Computed values

crystal & symmetry & system & theory & remark & result \\
\hline
Ba$_{3}$Ag$_{2}$Zn$_{4}$(0 0 1) & C2/m & 8.9 Å film & DFT (PBEsol) & - & DOS within ~0.2 eV of E$_{F}$ 0.668 states/eV per atom \\
ScPd$_{2}$Cu(1 0 0) & I4/mmm & 6.0 Å film & BEEF-vdW & doubtful & DOS within ~0.2 eV of E$_{F}$ 0.479 states/eV per atom \\
layered perovskite Sr$_{2}$VO$_{4}$(0 0 1) & - & 12.6 Å film & rev-vdW-DF2 & - & DOS within ~0.2 eV of E$_{F}$ 0.374 states/eV per atom; spin polarisation in the vicinity of the Fermi level 84.18 % \\
Au$_{6}$Ag$_{2}$Ge & Cmmm & - & EV93 & - & DOS within ~0.2 eV of E$_{F}$ 0.324 states/eV per atom \\
Ti$_{4}$MoCo$_{3}$(1 1 0) & P4/mmm & 6.4 Å film & vdW-DF-C09 & - & DOS within ~0.2 eV of E$_{F}$ 0.983 states/eV per atom \\
LaRuIrP2 & P4/nmm & (100) surface, 8.4 Å film & SOGGA & - & DOS within ~0.2 eV of E$_{F}$ 0.579 states/eV per atom \\
Ta6Mo & - & (10-11) film, about 8 Å thick ({653} on the underlying cubic axes), with V for the outermost Ta & r2SCAN meta-GGA & - & DOS within ~0.2 eV of E$_{F}$ 0.916 states/eV per atom; spin polarisation in the vicinity of the Fermi level 1.77 %; highest spin magnetic moment among all atomic sites 2.336 Bohr magnetons \\
Zr$_{2}$TaMoC$_{4}$(11$\bar{2}$0) & R3m & 8.0 Å film & HISS & - & DOS within ~0.2 eV of E$_{F}$ 0.197 states/eV per atom \\
Np$_{2}$Pt$_{2}$In(1 0 0) & P4/mbm & 3.8 Å film & vdW-DF2 & not the ground state & DOS within ~0.2 eV of E$_{F}$ 1.302 states/eV per atom; spin polarisation in the vicinity of the Fermi level 52.37 %; highest spin magnetic moment among all atomic sites 3.940 Bohr magnetons \\
LaRhGe & I41md & (110) surface, 6.1 Å film & rev-vdW-DF2 & - & DOS within ~0.2 eV of E$_{F}$ 0.847 states/eV per atom \\
Pd2Au3Sn2 & C2/m & - & r2SCAN meta-GGA & - & DOS within ~0.2 eV of E$_{F}$ 0.265 states/eV per atom \\
LaScPd$_{2}$Ga$_{2}$ & - & (10$\bar{1}$0) slab, about 12 Å thick, with Al for the outermost Ga & HISS & - & DOS within ~0.2 eV of E$_{F}$ 0.497 states/eV per atom \\